DFT results

Compound & Symmetry & Case & Method & Remark & Result \\
\hline
mercury cadmium telluride (HgCd7Te8) & F-43m & H_{i} defect & the study of a defect (r²SCAN+rVV10, against HSE06's band edges) & - & defect formation energy E_f (EF at midgap, most favorable chemical potentials) 1.71 eV \\
titanium tin fluoride (TiSnF8) & P2_1 & (101) slab & r²SCAN+U+rVV10 & - & surface energy γ 0.2 J/m² \\
copper scandium hafnium nitride (CuSc2Hf2N5) & R-3m & - & DFT-r2SCAN & - & G 77 GPa; elastic modulus (E) 207 GPa \\
platinum zinc gallium silicide (Pt4ZnGa4Si3) & P-42m & (212) slab & DFT-r2SCAN & - & surface energy γ 1.1 J/m² \\
tantalum tungsten nitride (Ta35WN18) & Cm & (112) slab & DFT-r2SCAN & - & surface energy γ 3.1 J/m² \\
LiAlGeSiN4 & Pc & - & DFT-r2SCAN & - & net magnetic moment μ 0.0 μB per atom \\
yttrium copper sulfide (YCu3S3) & Pnma & - & DFT-r2SCAN & - & formation energy per atom -0.9 eV atom⁻¹ \\
ZrMnAl & Cmcm & (101) surface & DFT-r2SCAN & - & work function Φ 4.1 eV \\
molybdenum telluride (MoTe) & P6_3/m & elements: metals & DFT-r2SCAN & - & formation energy E_f of the most favorable swap defect between two different elements 5.31 eV \\
Mg3SiTe & R-3m & start: r²SCAN & GW (G₀W₀@r²SCAN) & - & calculated VBM–CBM gap 1.4 eV \\
beryllium platinum bromide (BePtBr6) & P1 & - & DFT-r2SCAN & - & crystal density 4.71 g cm⁻³; cohesive energy Ec 2.81 eV atom⁻¹ \\
manganese iridium silicide (MnIrSi) & Pnma & elements: metals & DFT-r2SCAN & - & formation energy E_f of the most favorable swap defect between two different elements 1.72 eV \\
tungsten technetium arsenide (W5TcAs12) & P1 & - & DFT-r2SCAN & - & calculated VBM–CBM gap 0.0 eV \\
thulium oxyselenide (Tm2O2Se) & P-3m1 & H_{i} defect & r²SCAN, against HSE06's band edges & 4f levels left out & donor transition level below the conduction band minimum 2.01 eV; acceptor energy level EA measured from the top of the valence band 1.08 eV; energy separation between the deepest defect level and the nearest band edge 1.08 eV \\
LuAP (LuAlO3) & P6_3cm & - & DFT-r2SCAN & - & average volume per atom 11 Å^3/atom \\
Sr2ZrGeO6 & R-3 & - & DFT-r2SCAN & - & net magnetic moment μ 0.0 μB per atom \\